{"compound": "cubic Eu3HgO (europium mercury oxide)", "space_group": "Pm-3m, cubic", "method": "r²SCAN+rVV10", "colour CIELAB (L*)": 73, "colour CIELAB (a*)": -7, "colour CIELAB (b*)": 6, "colour CIELAB (C*)": 9}